Computed values

1. CeSrI₄ (space group C2/c), (110) slab, top layer SrI, then I: r²SCAN moment within spheres of topmost atoms (Ce) 1.48 μB
2. GdInO3 (space group P63cm), (11-20) surface, ending in O over 2 O, 3 In, 2 O, O and Gd6O6: r²SCAN moment within spheres of topmost atoms (Gd) 6.85 μB
3. RuAlO₄ (space group P2₁/c), (001) slab, top layer 2 O, then AlRu: r²SCAN moment within spheres of topmost atoms (Ru) 1.23 μB
4. NiMoO4 (space group Cmcm), (011) surface, ending in 3 O over O: r2SCAN+U moment within spheres of topmost atoms (Ni) 1.65 μB
5. NaEu(C2O4)(SO3)·3H2O (space group P-1), (01-1) surface, ending in half a plane of H over H: r2SCAN+rVV10 moment within spheres of topmost atoms (Eu) 6.04 μB
6. ReNiSr₂O₆ (space group I4/m), (001) slab, top layer half a plane of Sr₂O₂, then NiReO₄: r²SCAN moment within spheres of topmost atoms (Ni) 1.18 μB, moment within spheres of topmost atoms (Re) 0.09 μB
7. magnesium ferrite (MgFe₂O₄) (space group Cmcm), (130) slab, top layer O, then Mg: r2SCAN+U moment within spheres of topmost atoms (Fe) 3.85 μB
8. VTiO₄ (space group P2₁/c), (111̄) slab, top layer O, then TiVO₂: r2SCAN+U moment within spheres of topmost atoms (V) 0.72 μB
9. D019 GaFe₃, (101̄0) slab, top layer FeGa, then 2 Fe: r²SCAN moment within spheres of topmost atoms (Fe) 2.88 μB
10. Pd₂NpSi₂ (space group I4/mmm), (103) slab, top layer Pd, then Si: r²SCAN moment within spheres of topmost atoms (Np) 3.82 μB
11. Al₃NiZr₂ (space group R3̄m), (011̄2) slab, top layer half a plane of Al, then Zr: r²SCAN moment within spheres of topmost atoms (Zr) 0.06 μB, moment within spheres of topmost atoms (Ni) 0.27 μB
12. copper bismuth oxide (Bi₂CuO₄) (space group P4/ncc), (110) slab, top layer half a plane of Bi, then 2 O: r²SCAN moment within spheres of topmost atoms (Cu) 0.61 μB
13. Pt₅Ni₃ (space group P4/mmm), (104) slab, top layer Pt5Ni3, then Pt5Ni3: r²SCAN moment within spheres of topmost atoms (Pt) 0.22 μB, moment within spheres of topmost atoms (Ni) 1.17 μB
14. Rb2Nb6VCl18 (space group R-3), (01-12) surface, ending in Rb over Cl: r2SCAN+U moment within spheres of topmost atoms (V) 2.47 μB
15. AuCuF₅ (space group P1̄), (011̄) slab, top layer F, then F and CuAuF: r²SCAN moment within spheres of topmost atoms (Cu) 0.74 μB
16. Mn₂CaP₂ (space group I4/mmm), (101) slab, top layer P, then Mn: r²SCAN moment within spheres of topmost atoms (Mn) 3.85 μB